Compound	Case	Functional	Remark	Weakest principal silicon-29 hyperfine coupling [MHz]	Middle principal silicon-29 HFC value by magnitude [MHz]	²⁹Si HF tensor principal value Aii (largest in magnitude) [MHz]
Si-I	Au_Si–B_Si, charge +1, spin 1/2, about C3v symmetry, nucleus: Si with 4 Si at 2.35 to 2.38 Å, 6.2 Å from the atom with the most spin, mean of 3 alike	HSE06	sensitive to the k-mesh; the isotropic part lacks core polarization	-6.21	-6.68	-17.4